Calculated properties

Compound  Symmetry  Functional  Remark  Result
cubic Ni23Zr6  Fm-3m, No. 225  r2SCAN+rVV10  the magnetic order is undecided  maximum local moment m_max 0.37 μ_B; μ_0M 0.13 T; modulus of the electron spin polarization P(E_F) 38 %; energy change from FM to the most stable non-FM ordering 4 meV per magnetic atom
monoclinic ordered Ba0.875Ca0.125W2O6  C2/m, No. 12  r2SCAN+U  the magnetic order is undecided  maximum local moment m_max 0.46 μ_B; μ_0M 0.17 T; energy change from FM to the most stable non-FM ordering 0.0 meV per magnetic atom
Mg4VO5  I4/m  DFT-r2SCAN  -  maximum local moment m_max 2.17 μ_B; μ_0M 0.00 T; energy change from FM to the most stable non-FM ordering -52 meV per magnetic atom
orthorhombic Ga3Mn2  Cmmm, No. 65  DFT-r2SCAN  -  maximum local moment m_max 3.32 μ_B; μ_0M 0.00 T; modulus of the electron spin polarization P(E_F) 0.00 %; energy change from FM to the most stable non-FM ordering -37 meV per magnetic atom
monoclinic VIn7Cu16O32  C2, No. 5  r2SCAN+U  -  maximum local moment m_max 0.88 μ_B; μ_0M 0.00 T; energy change from FM to the most stable non-FM ordering -6 meV per magnetic atom
Sr5V3O13  P63/m  r2SCAN+rVV10  -  maximum local moment m_max 0.89 μ_B; μ_0M 0.00 T; energy change from FM to the most stable non-FM ordering -5 meV per magnetic atom
ZrNbPd6  P4/mmm  DFT-r2SCAN  -  maximum local moment m_max 0.71 μ_B; μ_0M 0.10 T; modulus of the electron spin polarization P(E_F) 76 %; energy change from FM to the most stable non-FM ordering 10 meV per magnetic atom
Li2NiSnO4  P2/m  r2SCAN+U  -  maximum local moment m_max 1.69 μ_B; μ_0M 0.00 T; energy change from FM to the most stable non-FM ordering -3 meV per magnetic atom